{"compound": "gaseous Ni(C12H28NP2SeTe)2 (C12H28NP2SeTe has SMILES CC(C)P(=[Se])(N=P([Te-])(C(C)C)C(C)C)C(C)C)", "system": "from the crystal with space group P1̄, 1 formula unit per primitive cell", "method": "rev-vdW-DF2", "minimum harmonic wave number [cm-1]": 9}
{"compound": "gaseous CuC5F3H9O5P, the monomer of Cu4(C3H9O3P)4(O2CCF3)4 (C3H9O3P has SMILES COP(OC)OC)", "system": "from the crystal with space group P1̄, 2 formula units per primitive cell, an ordered model of a disordered crystal", "method": "rev-vdW-DF2", "minimum harmonic wave number [cm-1]": 12}